Calculated properties

MnLi$_2$OS (space group I4/mmm, No. 139) / r2SCAN / maximum local moment m$_{max}$ 3.87 Bohr magnetons / magnetisation μ$_{0M}$ 0.00 T / energy change from FM to the most stable non-FM ordering -113 meV per magnetic atom